At the r2SCAN+rVV10 level, amorphous Sn56Zn25In19 oxide (remark: a learned potential made the glass) shows a density of 6.527 g/cm³, a Young's modulus of 119.597 GPa, a mean coordination of the cations of 5.487, a mean bond length of 2.074 Å and a formation energy of -1.732 eV/atom.

According to r2SCAN, the As_Ga defect in a-GaO (atomic ratio Ga:O = 40:60) (average over sites, Fermi level at the valence-band edge, elemental reservoirs: black arsenic and alpha-phase gallium) (remark: the same calculation in HSE06 failed its lab check; a learned potential made the glass) has a formation energy (charge +2) of -0.20 eV, a formation energy (charge +1) of 1.75 eV, a formation energy (charge 0) of 2.80 eV and a formation energy (charge -1) of 6.53 eV.

At the HSE06 level, Os on Si's site in amorphous SiO2 (remark: this method missed its lab check; a learned potential made the glass; HSE06 spreads holes too much in silica; often inside a band) shows a standard deviation over sites of the vertical level above valence band (charge +1 to +2) of 0.17 eV and a standard deviation over sites of the vertical level above valence band (charge -1 to -2) of 0.14 eV.

According to r2SCAN+rVV10, amorphous Zn52In33Si15 oxide (remark: a learned potential made the glass; this method failed its lab check; its conductivities tend to be low) has a Allen-Feldman thermal conductivity at 300 K of 0.707 W/(m K) and a thermal diffusivity at 300 K of 0.280 mm²/s.

At the r2SCAN with HSE06's shift level, a-Ge–As–Te (28 at.% Ge, 37 at.% As and 35 at.% Te) (remark: a learned potential made the glass; this method failed a lab check: Tauc gap, between like materials) shows a theoretical Tauc gap of 0.534 eV.

According to r2SCAN with HSE06's shift, amorphous aluminum phosphorus sodium oxide (P/(Al+P+Na) = 0.26, Na/(Al+P+Na) = 0.21) (remark: a learned potential made the glass) has a theoretical Tauc gap of 6.221 eV and a refractive index at 633 nm of 1.542.

At the r2SCAN+rVV10 level, amorphous Ge15S70Te15 (remark: a learned potential made the glass) shows a density of 3.07 g/cm³.

According to r2SCAN+rVV10, amorphous lanthanum silicon zirconium oxide (Si/(La+Si+Zr) = 0.4, Zr/(La+Si+Zr) = 0.19) (remark: a learned potential made the glass; this method failed its lab check; its conductivities tend to be low) has a Allen-Feldman thermal conductivity at 300 K of 0.657 W/(m K) and a thermal diffusivity at 300 K of 0.311 mm²/s.